Cr4 La1 N4 (space group I4/m)
functional: r2SCAN meta-GGA
theoretical band gap: 0.0 eV

Ag2 Ba1 F6 Mg1 (space group P2_1/c)
functional: r²SCAN + spin-orbit coupling
valence spin splitting: 0.00 meV
valence spin splitting coefficient α: 0.00 eV Å
conduction spin splitting: 0.00 meV
conduction spin splitting coefficient α: 0.00 eV Å